First-principles data

Task: estimate the DFT (PBEsol) result for a 6-atom Re cluster on β-Si₃N₄(10-10) with 4.5 NH₂ and 4.5 NH per nm² (no reaction with the surface) (remark: the same calculation in r2SCAN+rVV10 missed its lab check; may include a change of the surface itself).
Answer: energy of the heaped or upright form less the flat-lying form -4.95 eV